Computed values

InGaAlP3 [P3m1], neutral P vacancy (next to 3 Al and 1 Ga), 24-atom cell, from the pure elements
functional: PBE
remark: doubtful: it includes the strain energy of another functional's geometry
energy of formation: 3.65 eV

CaMgNi4 [F-43m], neutral B interstitial, 24-atom cell, from the pure elements
functional: rSCAN
remark: doubtful: it includes the strain energy of another functional's geometry
energy of formation: 0.89 eV

ordered W0.8Mo0.2N [P-6m2], neutral missing N atom (v_N) (site 3 of 3), 40-atom cell, μ_i = μ_i(pure element)
functional: TPSS
remark: doubtful: it includes the strain energy of another functional's geometry
energy of formation: 0.12 eV

Cd6SSe5 [Cm], neutral missing Cd atom (v_Cd) (site 2 of 6), 24-atom cell, μ_i = μ_i(pure element)
functional: PET-OMat-S+D3(BJ) (machine-learned potential)
energy of formation: 3.48 eV

ordered Ge0.5Si0.5O2 [Cmmm], neutral missing O atom (v_O) (next to 1 Ge and 2 Si), in-plane biaxial strain of +1.6%, (001)-oriented ({001} in the tetragonal setting), supercell size 24 atoms, elemental reference states
functional: SevenNet-0 (machine-learned potential)
energy of formation: 4.54 eV

spinel ZnIn2O4 [Fd-3m], neutral In vacancy, 28-atom cell, from the pure elements
functional: PET-OMat-S (machine-learned potential)
energy of formation: 7.66 eV

ZrSi5N8 [I-4], neutral missing Si atom (v_Si) (site 1 of 2), 28-atom cell, μ_i = μ_i(pure element)
functional: vdW-DF-cx
remark: doubtful: it includes the strain energy of another functional's geometry
energy of formation: 7.25 eV

Mo5As4 [I4/m], neutral missing Mo atom (v_Mo) (12-fold site), 27-site supercell, μ_Mo at the Mo-rich limit
functional: PET-MAD-S 1.6 (machine-learned potential)
energy of formation: 1.71 eV